Computed values

r²SCAN gives a neutral Si vacancy (9-fold site) in monoclinic PtLa₂Si₂ (C2/m, monoclinic) (30 atoms/cell) a largest displacement of a host atom of 0.260 Å.
HISS predicts that the (100) face of tetragonal Ga₂Co₅Mn (I4/mmm, tetragonal) (10.0 Å thick film) has a density of states within about 0.2 eV of the Fermi energy of 0.215 states/eV per atom, a degree of spin polarisation around EF of 15.49 % and a largest atomic spin magnetic moment of 4.218 μB.
PBEsol gives a neutral N interstitial defect in tetragonal InIr₂Ti (P4/mmm, tetragonal) (32-atom cell, chemical potentials of the pure elements) a formation energy E_f of -0.3 eV.
HSE06 predicts that a (110)-oriented film of AlZnIr₂ (thickness of about 13 Å, with substitution of the outermost Ir by Cu) has an electron work function of 4.7 eV.
MS-PBEl gives C-site Ge (next to 1 Ti and 3 W) in trigonal TiWSiC₃ (P3m1, trigonal) (substitution level 1/12) a density of states within about 0.4 eV of the Fermi energy of 0.318 states/eV per atom.
r²SCAN+SOC gives the (110) face of orthorhombic Ga₂Ti₃Hf (Pmc2₁, orthorhombic) (9.5 Å thick film) (remark: doubtful: it includes the strain energy of another functional's geometry) a specific surface energy of 2.1 J m⁻².
r²SCAN+SOC predicts that Hf-site Na in tetragonal Nb₂Ti₃HfN₆ (P4/mmm, tetragonal) (substitution level 1/4) has a density of states within about 0.4 eV of the Fermi energy of 0.383 states/eV per atom.
HSEsol predicts that the (010) face of orthorhombic HgSr₂AsSb (Cmc2₁, orthorhombic) (16.7 Å thick film) has a calculated Eg (direct) of 0.689 eV.
PBEsol+DMFT predicts that Hf substituting for W in WFePt2 (P4/mmm) (1 in 8) has a largest lasting magnetic moment of any d shell in the paramagnetic regime of 2.683 μB and a max. instantaneous d moment of 2.866 μB.
r²SCAN+SOC predicts that Ti-site Nb in hexagonal Sn₃TiSr (P6₃/mmc, hexagonal) (substitution level 1/6) (remark: doubtful: it includes the strain energy of another functional's geometry) has a substitution energy E_sub of 0.3 eV.
PBEsol predicts that a neutral P vacancy (next to 3 B and 1 Ga) in trigonal Ga₂BP₃ (P3m1, trigonal) (24 atoms/cell) has a total spin magnetic moment of the cell of 1 μB and a largest atomic spin magnetic moment of 0.203 μB.
PBEsol+DMFT predicts that Mn-site Fe in tetragonal MnCrAs (P4/nmm, tetragonal) (substitution level 1/8) has a largest lasting magnetic moment of any d shell in the paramagnetic regime of 2.488 μB and a max. instantaneous d moment of 2.983 μB.
PBEsol gives a neutral B interstitial defect in cubic Ag₅La (F4̄3m, cubic) (24 atoms/cell) a density of states within about 0.4 eV of the Fermi energy of 0.457 states/eV per atom.
LDA gives trigonal In₂Pd₂Sc (P3̄m1, trigonal) a density of states within about 0.4 eV of the Fermi energy of 0.374 states/eV per atom.
r²SCAN predicts that the (110) face of cubic RhMoTaTi (F4̄3m, cubic) (6.6 Å thick film) has an electron work function of 4.6 eV.
LDA gives a neutral N vacancy (next to 3 Al and 1 In) in trigonal Al₂InScN₄ (P3m1, trigonal) (32 atoms/cell) (remark: doubtful) a total spin magnetic moment of the cell of 0.195 μB and a largest atomic spin magnetic moment of 0.029 μB.